Computed values

a-InGaO (In:Ga = 1:2), O atom (bonded to 1 In and 3 Ga; 3.92 Å from the defect) at an O vacancy (charge +2; the missing O was bonded to 1 In and 2 Ga; nearest metals Ga at 1.7 Å, Ga at 2.0 Å, In at 2.5 Å, Ga at 3.0 Å and Ga at 3.0 Å) by DFT (r2SCAN) (remark: such values missed their lab check; a learned potential made the glass) -> ¹⁷O C_Q -1.78 MHz, EFG asymmetry parameter η 0.69
amorphous 3:2:1 indium-gallium-zinc oxide, O atom (bonded to 1 In and 2 Ga at 1.83 to 2.24 Å), sample 8, generated by quenching, no defect introduced by r2SCAN with semicore states (remark: such values missed their lab check; a learned potential made the glass) -> ¹⁷O C_Q 4.77 MHz
amorphous 1:1:2 indium-gallium-zinc oxide, O atom (bonded to 1 Ga and 3 Zn; 2.55 Å from the defect) at an O vacancy with one H 2.1 Å away (charge -1; as H on metal; the missing O was bonded to 1 Ga and 3 Zn; the metals nearest to the vacant site are Ga at 1.5 Å, Zn at 1.7 Å, Zn at 1.8 Å, Zn at 2.0 Å and Zn at 3.3 Å) by DFT (r2SCAN) (remark: such values missed their lab check; a learned potential made the glass; it may ionize in a larger cell; metals trap two of the electrons, and in HSE06 such forms are almost never as stable as charge +1) -> ¹⁷O C_Q -2.82 MHz, EFG asymmetry parameter η 0.63
a-InGaO (In:Ga = 2:1), O atom (bonded to 1 In and 2 Ga; 3.30 Å from the defect) at an O vacancy with one H 2.6 Å away (charge -1; as H on metal; the missing O was bonded to 2 In and 1 Ga; the metals nearest to the vacant site are In at 1.4 Å, In at 1.9 Å, Ga at 2.2 Å, In at 3.4 Å and In at 3.4 Å) by HSE06 on r2SCAN geometries (remark: such values missed their lab check; a learned potential made the glass; metals trap two of the electrons, and in HSE06 such forms are almost never as stable as charge +1) -> ¹⁷O C_Q 5.28 MHz
a-InZnO (In:Zn = 5:1), O atom (bonded to 4 In; 3.45 Å from the defect) at an O vacancy holding one H (charge +1; as H on metal; the missing O was bonded to 3 In; nearest metals In at 1.9 Å, In at 2.0 Å, In at 2.1 Å, Zn at 3.5 Å and In at 3.5 Å) by LAK on r2SCAN geometries (remark: such values missed their lab check; a learned potential made the glass) -> ¹⁷O C_Q 3.07 MHz
amorphous 5:1:6 indium-gallium-zinc oxide, O atom (bonded to 2 In, 1 Ga and 1 Zn at 1.84 to 2.52 Å), sample 7, generated by quenching, no defect introduced by r2SCAN with semicore states (remark: such values missed their lab check; a learned potential made the glass) -> ¹⁷O C_Q 3.18 MHz
a-GaZnO (Ga:Zn = 1:5), O atom (bonded to 5 Zn; 2.42 Å from the defect) at an O vacancy holding one H (charge +1; as H on metal; the missing O was bonded to 4 Zn; nearest metals Zn at 1.9 Å, Zn at 2.0 Å, Zn at 2.0 Å, Zn at 2.4 Å and Zn at 3.1 Å) by DFT (r2SCAN) (remark: such values missed their lab check; a learned potential made the glass) -> ¹⁷O C_Q 1.50 MHz, EFG asymmetry parameter η 0.62
amorphous 1:3:2 indium-gallium-zinc oxide, O atom (bonded to 2 Ga and 1 Zn; 2.94 Å from the defect) at an O vacancy (charge +2; the missing O was bonded to 1 In and 2 Ga; nearest metals Ga at 2.4 Å, In at 2.5 Å, Ga at 2.5 Å, Zn at 2.9 Å and Zn at 3.3 Å) by LAK on r2SCAN geometries (remark: such values missed their lab check; a learned potential made the glass) -> ¹⁷O C_Q 6.13 MHz
amorphous 2:1:1 indium-gallium-zinc oxide, O atom (bonded to 1 In and 2 Ga; 2.68 Å from the defect) at an O vacancy holding one H (charge -1; as H on metal; the missing O was bonded to 3 In and 1 Zn; nearest metals In at 1.8 Å, In at 2.1 Å, Zn at 2.2 Å, In at 2.3 Å and Ga at 3.2 Å) by DFT (r2SCAN) (remark: such values missed their lab check; a learned potential made the glass; it may ionize in a larger cell; metals trap two of the electrons, and in HSE06 such forms are almost never as stable as charge +1) -> ¹⁷O C_Q 5.55 MHz, EFG asymmetry parameter η 0.82
a-InZnO (In:Zn = 2:1), O atom (bonded to 2 In and 1 Zn; to 2 In and 2 Zn without the defect; 3.13 Å from the defect) at an O vacancy holding one H (charge +1; as H on metal; the missing O was bonded to 3 In; nearest metals In at 1.7 Å, In at 2.0 Å, In at 3.3 Å, Zn at 3.5 Å and In at 3.6 Å) by DFT (r2SCAN) (remark: such values missed their lab check; a learned potential made the glass; includes a lasting rearrangement of the glass) -> ¹⁷O C_Q 3.84 MHz, EFG asymmetry parameter η 0.21
amorphous 1:3:6 indium-gallium-zinc oxide, O atom (bonded to 1 Ga and 2 Zn; 2.80 Å from the defect) at interstitial H (charge -1; as H on metal; nearest metals Zn at 1.7 Å, Zn at 1.8 Å, Zn at 1.9 Å, Zn at 2.4 Å and Ga at 3.1 Å) by DFT (r2SCAN) (remark: such values missed their lab check; a learned potential made the glass; usually not the lowest form at this charge; includes a lasting rearrangement of the glass) -> ¹⁷O C_Q 5.01 MHz, EFG asymmetry parameter η 0.25
amorphous 1:2:1 indium-gallium-zinc oxide, O atom (bonded to 3 In and 1 Ga at 1.92 to 2.38 Å), sample 8, generated by quenching, no defect introduced by LAK on r2SCAN geometries (remark: such values missed their lab check; a learned potential made the glass) -> ¹⁷O C_Q 1.42 MHz
a-GaZnO (Ga:Zn = 5:1), O atom (bonded to 3 Ga; 3.03 Å from the defect) at interstitial H (charge -1; as a hydroxyl; nearest metals Ga at 2.4 Å, Ga at 2.5 Å, Ga at 2.6 Å, Ga at 3.1 Å and Ga at 3.2 Å) by HSE06 on r2SCAN geometries (remark: such values missed their lab check; a learned potential made the glass; metals trap two of the electrons; includes a lasting rearrangement of the glass) -> ¹⁷O C_Q 4.63 MHz
amorphous 1:4:1 indium-gallium-zinc oxide, O atom (bonded to 3 Ga and 1 Zn; to 3 Ga and 2 Zn without the defect; 3.64 Å from the defect) at an O vacancy holding one H (charge -1; as H on metal; the missing O was bonded to 1 In, 2 Ga and 1 Zn; nearest metals Ga at 1.7 Å, Zn at 2.1 Å, In at 2.3 Å, Ga at 2.6 Å and Ga at 3.4 Å) by DFT (r2SCAN) (remark: such values missed their lab check; a learned potential made the glass; metals trap two of the electrons, and in HSE06 such forms are almost never as stable as charge +1; includes a lasting rearrangement of the glass) -> ¹⁷O C_Q 3.06 MHz, EFG asymmetry parameter η 0.31
a-InZnO (In:Zn = 1:5), O atom (bonded to 4 Zn; 3.48 Å from the defect) at interstitial H (charge -1; as a hydroxyl; nearest metals Zn at 2.4 Å, Zn at 2.5 Å, Zn at 2.7 Å, Zn at 2.8 Å and Zn at 2.8 Å) by HSE06 on r2SCAN geometries (remark: such values missed their lab check; a learned potential made the glass; it may ionize in a larger cell; metals trap two of the electrons, and in HSE06 such forms are almost never as stable as charge +1) -> ¹⁷O C_Q 1.90 MHz
amorphous 2:1:2 indium-gallium-zinc oxide, O atom (bonded to 2 In and 2 Zn at 1.96 to 2.26 Å), sample 5, generated by quenching, no defect introduced by LAK on r2SCAN geometries (remark: such values missed their lab check; a learned potential made the glass) -> ¹⁷O C_Q -2.85 MHz
amorphous In-Ga oxide (In:Ga = 1:5), O atom (bonded to 1 In and 2 Ga at 1.83 to 2.14 Å) (the higher in coupling of 2 such), defect-free, quenched sample 5 by LAK on r2SCAN geometries (remark: such values missed their lab check; a learned potential made the glass) -> ¹⁷O C_Q 4.86 MHz
amorphous In-Ga-Zn oxide (In:Ga:Zn = 2:3:1), O atom (bonded to 2 Ga and 1 Zn; 3.19 Å from the defect) at an O vacancy (charge +2; the missing O was bonded to 2 Ga and 1 Zn; nearest metals Ga at 1.7 Å, Ga at 2.3 Å, Zn at 2.5 Å, Ga at 3.4 Å and Zn at 3.7 Å) by DFT (r2SCAN) (remark: such values missed their lab check; a learned potential made the glass; includes a lasting rearrangement of the glass) -> ¹⁷O C_Q 5.83 MHz, EFG asymmetry parameter η 0.78
a-Ga2O3, O atom (bonded to 2 Ga at 1.84 to 1.90 Å), sample 5, generated by quenching, no defect introduced by r2SCAN with semicore states (remark: such values missed their lab check; a learned potential made the glass; the sign means little, as η is near 1) -> ¹⁷O C_Q 5.23 MHz
amorphous 4:1:1 indium-gallium-zinc oxide, O atom (bonded to 1 In, 1 Ga and 1 Zn; 3.04 Å from the defect) at an O vacancy (charge +2; the missing O was bonded to 2 In and 1 Ga; nearest metals In at 2.3 Å, Ga at 2.6 Å, In at 2.8 Å, Zn at 3.0 Å and In at 3.8 Å) by LAK on r2SCAN geometries (remark: such values missed their lab check; a learned potential made the glass) -> ¹⁷O C_Q 4.99 MHz
a-InZnO (In:Zn = 1:1), O atom (bonded to 4 In; 2.95 Å from the defect) at an O vacancy holding two H (charge 0; as two H on metals; the missing O was bonded to 2 In and 2 Zn; nearest metals Zn at 2.0 Å, In at 2.1 Å, Zn at 2.5 Å, In at 2.7 Å and In at 3.4 Å) by LAK on r2SCAN geometries (remark: such values missed their lab check; a learned potential made the glass; the structure isn't a minimum in HSE06) -> ¹⁷O C_Q -1.75 MHz
a-GaZnO (Ga:Zn = 2:1), O atom (bonded to 2 Ga and 1 Zn; 2.69 Å from the defect) at interstitial H (charge -1; as a hydroxyl; nearest metals Ga at 2.5 Å, Zn at 2.5 Å, Zn at 2.5 Å, Ga at 3.0 Å and Ga at 3.0 Å) by LAK on r2SCAN geometries (remark: such values missed their lab check; a learned potential made the glass; metals trap two of the electrons; includes a lasting rearrangement of the glass) -> ¹⁷O C_Q 5.40 MHz
amorphous In-Ga-Zn oxide (In:Ga:Zn = 3:1:2), O atom (bonded to 2 In and 2 Zn; 3.64 Å from the defect) at an O vacancy holding two H (charge 0; as two H on metals; the missing O was bonded to 2 In, 1 Ga and 1 Zn; nearest metals In at 2.0 Å, In at 2.2 Å, Ga at 2.3 Å, Zn at 2.8 Å and Ga at 3.3 Å) by LAK on r2SCAN geometries (remark: such values missed their lab check; a learned potential made the glass; includes a lasting rearrangement of the glass) -> ¹⁷O C_Q 1.43 MHz
a-InGaO (In:Ga = 3:1), O atom (bonded to 3 In and 2 Ga at 2.00 to 2.59 Å), sample 7, generated by quenching, no defect introduced by r2SCAN with semicore states (remark: such values missed their lab check; a learned potential made the glass) -> ¹⁷O C_Q 2.30 MHz